compound, space group, case, method, result, experiment
Hg2O, Cmcm, -, DFT-PBEsol, density 11.80 g/cm3, -
AgSbF6, Fm-3m, -, DFT-PBE, density 3.35 g/cm3; signed distance to the hull of all other phases (positive above) -54 meV atom⁻¹; crystal binding energy relative to isolated atoms 3.53 eV/atom, "AgSbF6 (KSbF6 type, cubic, Ia-3): density = 4.75 g/cm³ (pycnometry)"
K2Mn3CuP3, P4/nmm, -, DFT (r2SCAN), density 3.70 g/cm3; signed distance to the hull of all other phases (positive above) 38 meV atom⁻¹; crystal binding energy relative to isolated atoms 3.40 eV/atom, -
neptunium silicide NpSi2, I4_1/amd, -, DFT (r2SCAN), density 8.55 g/cm3; signed distance to the hull of all other phases (positive above) -150 meV atom⁻¹; crystal binding energy relative to isolated atoms 5.11 eV/atom; D(EF) 0.69 per eV per atom, "density = 9.03 g/cm³ (ThSi2 type, X-ray)"
intermetallic Rb2Au3, Immm, -, DFT-PBE, density 8.30 g/cm3; signed distance to the hull of all other phases (positive above) -30 meV atom⁻¹; crystal binding energy relative to isolated atoms 2.44 eV/atom; D(EF) 0.21 per eV per atom, -
lithium strontium fluoride LiSrF3, Pnma, -, r2SCAN+rVV10, density 4.41 g/cm3; signed distance to the hull of all other phases (positive above) 20 meV atom⁻¹; crystal binding energy relative to isolated atoms 5.08 eV/atom, -
CdZn(CO3)2, R-3, -, DFT (r2SCAN), density 4.77 g/cm3; crystal binding energy relative to isolated atoms 5.02 eV/atom, -
K2NiF6, Fm-3m, -, DFT-PBE, density 2.91 g/cm3; signed distance to the hull of all other phases (positive above) -116 meV atom⁻¹; crystal binding energy relative to isolated atoms 3.72 eV/atom, -
copper tantalum oxide CuTaO3, R-3c, -, DFT (r2SCAN), density 8.83 g/cm3; signed distance to the hull of all other phases (positive above) 82 meV atom⁻¹; crystal binding energy relative to isolated atoms 6.31 eV/atom, -
SrAlPO, P6_3mc, -, DFT (r2SCAN), density 3.46 g/cm3; signed distance to the hull of all other phases (positive above) 18 meV atom⁻¹; crystal binding energy relative to isolated atoms 5.01 eV/atom, -
SnBiAsTe, F-43m, -, r2SCAN+rVV10, density 7.65 g/cm3; signed distance to the hull of all other phases (positive above) 30 meV atom⁻¹; crystal binding energy relative to isolated atoms 3.03 eV/atom; D(EF) 0.03 per eV per atom, -
chromium vanadium oxide Cr2VO6, Cm, -, r2SCAN+U, density 4.77 g/cm3; signed distance to the hull of all other phases (positive above) 34 meV atom⁻¹; D(EF) 0.15 per eV per atom, -
lithium iron nitride Li5FeN2, Immm, -, DFT (r2SCAN), density 2.24 g/cm3; crystal binding energy relative to isolated atoms 3.21 eV/atom, -
Tm2PdGe3, P6/mmm, -, DFT (r2SCAN), density 9.23 g/cm3; signed distance to the hull of all other phases (positive above) 28 meV atom⁻¹; D(EF) 0.35 per eV per atom, -
Ti2I3Cl3, P-62m, -, r2SCAN+U, density 3.33 g/cm3; signed distance to the hull of all other phases (positive above) 27 meV atom⁻¹, -
Li4V5O8(AsO4)3, Pm, -, r2SCAN+U, density 3.54 g/cm3; signed distance to the hull of all other phases (positive above) 31 meV atom⁻¹, -
Mn2O(AsO4), C2/c, -, r2SCAN+U, density 4.56 g/cm3, -
KBaBiWO6, F-43m, -, DFT (r2SCAN), density 7.22 g/cm3; signed distance to the hull of all other phases (positive above) 56 meV atom⁻¹; crystal binding energy relative to isolated atoms 5.30 eV/atom, -
In2SnS4, P3m1, -, DFT (r2SCAN), density 4.39 g/cm3; signed distance to the hull of all other phases (positive above) 74 meV atom⁻¹; crystal binding energy relative to isolated atoms 3.45 eV/atom; D(EF) 0.03 per eV per atom, "In11Sn5.5S22 (alloy): density = 4.99 g/cm³ (single crystal, monoclinic, a = 1563.6 pm cell, X-ray)"
MnSnO3, R3c, -, r2SCAN+U, density 6.23 g/cm3; signed distance to the hull of all other phases (positive above) 14 meV atom⁻¹, -
lithium tantalum molybdenum hydride LiTa2MoH6, C2/m, -, DFT (r2SCAN), density 9.50 g/cm3; crystal binding energy relative to isolated atoms 3.80 eV/atom; D(EF) 0.25 per eV per atom, -
RbKAgAs, Ama2, -, r2SCAN+rVV10, density 4.17 g/cm3; signed distance to the hull of all other phases (positive above) 6 meV atom⁻¹; crystal binding energy relative to isolated atoms 2.46 eV/atom, -
cesium molybdenum fluoride CsMoF4, P4/mmm, -, DFT (r2SCAN), density 4.44 g/cm3; signed distance to the hull of all other phases (positive above) 31 meV atom⁻¹; crystal binding energy relative to isolated atoms 4.42 eV/atom, -
wurtzite ZnTe, P6_3mc, -, r2SCAN+rVV10, density 5.70 g/cm3; signed distance to the hull of all other phases (positive above) 6 meV atom⁻¹; crystal binding energy relative to isolated atoms 2.62 eV/atom, "ZnTe (F-43m): density = 5.65 g/cm³, cohesive energy = 2.28 eV per atom (heats of formation)"
ThI3Cl, P4_1, -, r2SCAN+rVV10, density 5.97 g/cm3; signed distance to the hull of all other phases (positive above) 38 meV atom⁻¹; crystal binding energy relative to isolated atoms 4.06 eV/atom, -
Si2B2O7, C2, no spin, DFT (r2SCAN), density 1.85 g/cm3; crystal binding energy relative to isolated atoms 6.54 eV/atom, -
Cs3(TeO3)I, R3m, -, DFT (r2SCAN), density 4.22 g/cm3; signed distance to the hull of all other phases (positive above) 39 meV atom⁻¹; crystal binding energy relative to isolated atoms 3.38 eV/atom, -
CsK3Br4, P-6m2, -, DFT (r2SCAN), density 2.38 g/cm3; signed distance to the hull of all other phases (positive above) 91 meV atom⁻¹; crystal binding energy relative to isolated atoms 2.98 eV/atom, -
intermetallic Cs3Au4Ga, Pmmn, -, DFT (r2SCAN), density 6.90 g/cm3; signed distance to the hull of all other phases (positive above) 112 meV atom⁻¹; crystal binding energy relative to isolated atoms 2.59 eV/atom; D(EF) 0.24 per eV per atom, -
Gd2SiS, I4_1/amd, -, DFT (r2SCAN), density 6.49 g/cm3; signed distance to the hull of all other phases (positive above) 36 meV atom⁻¹; crystal binding energy relative to isolated atoms 5.47 eV/atom; D(EF) 0.18 per eV per atom, -
calcium copper nitride CaCuN, P4_2/mmc, -, DFT (r2SCAN), density 4.30 g/cm3; signed distance to the hull of all other phases (positive above) -65 meV atom⁻¹; crystal binding energy relative to isolated atoms 4.25 eV/atom, -
TlGeTe3, R-3, -, r2SCAN+rVV10, density 6.78 g/cm3; signed distance to the hull of all other phases (positive above) 81 meV atom⁻¹; crystal binding energy relative to isolated atoms 2.86 eV/atom, -